Computed values

Y₂O₂S in C2/c, no. 15 | HSE06 | theoretical smallest direct gap: 4.376 eV
PbCa₄Te₅ in I4/mmm, no. 139 | DD-RSH-CAM | theoretical smallest direct gap: 1.722 eV